Calculated properties

With rev-vdW-DF2, we obtain for ordered Sn$_{0.5}$Ge$_{0.5}$Sb$_{2}$S$_{1.5}$Te$_{2.5}$ in #6 a ΔH$_{f}$ of -0.19 eV/atom.